{"compound": "MgRh₂Si", "space_group": "Cmcm", "system": "(001) face, 17.5 Å slab", "method": "GGA-PBEsol", "surface energy γ [J m⁻²]": 2.19}
{"compound": "Ca₂Ru₂O₇", "space_group": "Imma", "method": "LDA", "remark": "doubtful", "density of electronic states g(E) within roughly 0.4 eV on either side of the Fermi level [states/eV per atom]": 0.610, "spin polarization near EF [%]": 5.26, "highest spin moment of any atom [μ_B]": 1.001}
{"compound": "gamma-H4NBr", "space_group": "P4/nmm", "method": "LDA", "c44 [GPa]": 14.45, "Poisson's ratio from the Hill-averaged bulk and shear moduli": 0.238}
{"compound": "La₄InGa₂", "space_group": "R-3m", "system": "(10-11) face, 13.4 Å slab", "method": "GGA-PBEsol", "surface energy γ [J m⁻²]": 0.94}
{"compound": "PbMn₂Cl₆", "space_group": "P-31m", "system": "(11-20) face, 12.9 Å slab", "method": "HSE06", "magnetization M [μB per atom]": 1.11}
{"compound": "GeSi₄C₂", "space_group": "Cm", "method": "OFR2", "density of electronic states g(E) within roughly 0.4 eV on either side of the Fermi level [states/eV per atom]": 0.177}
{"compound": "V₅Mn₆Si", "space_group": "Cmmm", "system": "(010) face, 12.0 Å slab", "method": "r²SCAN", "remark": "doubtful", "surface energy γ [J m⁻²]": 2.36}
{"compound": "Ti₂W₇", "space_group": "P-3m1", "system": "tantalum substituting for tungsten (Ta_{W}) (next to 4 Ti and 10 W), 1 of 28 replaced", "method": "LDA", "density of electronic states g(E) within roughly 0.4 eV on either side of the Fermi level [states/eV per atom]": 0.739}
{"compound": "La4Ge2As", "space_group": "I-42d", "system": "Bi substituting for As, 1 in 4", "method": "r²SCAN+SOC", "remark": "doubtful: it includes the strain energy of another functional's geometry", "substitution energy [eV]": 1.19}
{"compound": "Sc5RhPd4", "space_group": "P4/mmm", "method": "r²SCAN+SOC", "remark": "doubtful: it includes the strain energy of another functional's geometry", "ΔEf [eV atom⁻¹]": -0.96}
{"compound": "T2-Ta5B2Si", "space_group": "I4/mcm", "system": "neutral B-on-Si antisite, 32-atom cell", "method": "r²SCAN+rVV10+SOC", "density of electronic states g(E) within roughly 0.4 eV on either side of the Fermi level [states/eV per atom]": 0.371}
{"compound": "Au6In2Sn", "space_group": "C2/m", "system": "(010) surface, 8.0 Å film", "method": "WC", "computed bandgap [eV]": 0.00}
{"compound": "LaZnRhGe₂", "space_group": "I-4m2", "system": "(100) face, 6.2 Å slab", "method": "BEEF-vdW", "remark": "doubtful: it includes the strain energy of another functional's geometry", "surface energy γ [J m⁻²]": 1.18}
{"compound": "HfSe3", "space_group": "P21/m", "method": "HSE06+D3(BJ)", "ΔEf [eV atom⁻¹]": -1.21}
{"compound": "Ga₇Te₁₀", "space_group": "R32", "system": "silver substituting for tellurium (Ag_{Te}) (site 2 of 5), 1 of 20 replaced", "method": "r²SCAN", "remark": "doubtful", "substitution energy [eV]": 1.83}
{"compound": "Ga₃AlSb₄", "space_group": "Pm", "method": "GW (G0W0@r²SCAN)", "computed largest energy gap near the Fermi level [eV]": 0.754, "computed energy separation between the highest filled and lowest empty states [eV]": 0.754}
{"compound": "In₅Sn₂Bi₄", "space_group": "P2/m", "system": "neutral indium vacancy defect (Vac_{In}) (site 3 of 3), 33-atom simulation cell", "method": "GGA-PBEsol", "mean outward displacement of first-shell atoms from the defect site [Å]": -0.087, "largest host-atom relaxation distance [Å]": 0.307}
{"compound": "Pb₆Se₅Te", "space_group": "C2/m", "system": "(010) face, 6.5 Å slab", "method": "GAM", "E_vac − EF [eV]": 4.18}
{"compound": "ScAgP₂O₇", "space_group": "C2", "system": "silicon substituting for phosphorus (Si_{P}), 1 of 6 replaced", "method": "r²SCAN", "net spin magnetic moment per cell [μ_B]": 1, "highest spin moment of any atom [μ_B]": 0.246}
{"compound": "Fe₃Ir", "system": "(100) slab, t_film ≈ 8 Å, surface ∥ parent {0001}_hex", "method": "TASK", "remark": "doubtful", "E_vac − EF [eV]": 4.41}
{"compound": "YAu4Zn3", "space_group": "R-3m", "method": "GGA-PBEsol", "average volume per atom [A^3/atom]": 17.5}
{"compound": "ScZnIn2", "space_group": "Cmcm", "system": "neutral In vacancy, 32-atom cell", "method": "r²SCAN", "mean outward displacement of first-shell atoms from the defect site [Å]": -0.066, "largest host-atom relaxation distance [Å]": 0.181}
{"compound": "In₆Ga₂PtO₈", "space_group": "Fm-3m", "system": "mercury substituting for indium (Hg_{In}), 1 of 12 replaced", "method": "r²SCAN+rVV10", "net spin magnetic moment per cell [μ_B]": 1, "highest spin moment of any atom [μ_B]": 0.048}
{"compound": "PdAl₂", "space_group": "Fm-3m", "system": "silver substituting for palladium (Ag_{Pd}), 1 of 8 replaced", "method": "r²SCAN+rVV10", "density of electronic states g(E) within roughly 0.4 eV on either side of the Fermi level [states/eV per atom]": 0.367}